DFT results

| compound | symmetry | case | functional | remark | result |
|---|---|---|---|---|---|
| PbNiCl6 | R-3 | - | GGA-PBEsol | doubtful | mean electronic dielectric constant ε_∞ 12.92; directionally averaged long-wavelength refractive index 3.594 |
| Ba3Ge2Si2 | Immm | (001)-plane biaxial strain: +2.25% | r²SCAN | - | a 4.286 angstrom; cell length b 5.207 angstrom; cell length c 19.05 angstrom; volumetric mass density 4.792 g cm⁻³; ⟨d_NN⟩ 2.904 angstrom; distance from germanium to the closest atom in its first coordination shell 2.524 angstrom |